{"compound": "GaAl4As5", "space_group": "I-4m2", "method": "GFN1-xTB (tight binding)", "Voigt–Reuss–Hill shear modulus [GPa]": 28.20, "E_Hill [GPa]": 73.85, "polycrystalline Poisson's ratio ν (Hill average)": 0.309, "empirical-model Hv [GPa]": 4.259, "longitudinal acoustic velocity (polycrystalline average) [km s⁻¹]": 4.966, "transverse acoustic velocity vT in polycrystalline form [km s⁻¹]": 2.609}